Calculated properties

1. amorphous Ga-Zn-O with Ga:Zn = 1:2, Zn atom (neighbours O at 1.89, 1.91 and 1.92 Å; nearest metal Zn at 2.82 Å; 2.14 Å from the defect) at an O vacancy holding one H (charge 0; as H on metal; the missing O was bonded to 1 Ga and 3 Zn; nearest metals Zn at 1.7 Å, Zn at 2.0 Å, Zn at 2.1 Å, Ga at 2.2 Å and Zn at 3.3 Å): HSE06 on r²SCAN geometries (remark: not checked against measurements; a learned potential made the glass; the isotropic part lacks core polarization; this form is never the stable one in HSE06) a_iso(⁶⁷Zn) 69.9 MHz, principal ⁶⁷Zn hyperfine coupling constant of smallest magnitude 60.8 MHz, intermediate-magnitude principal value of the ⁶⁷Zn hyperfine tensor 65.5 MHz, largest-magnitude principal value of the ⁶⁷Zn hyperfine tensor 83.5 MHz